Calculated properties

- monoclinic Zr₄Ir₇Co [C2/m]: r2SCAN (remark: doubtful: it includes the strain energy of another functional's geometry) formation energy per atom -0.69 eV per atom